DFT results

Ge2S3Te, sheet, -0.8% biaxial strain in its plane / r²SCAN / mean nearest-neighbour (NN) spacing 2.451 Å / geometric thickness (center to center of the outermost atoms) 3.832 Å / shortest Te nearest-neighbour distance 2.747 Å / maximum first-shell bond length around tellurium 2.824 Å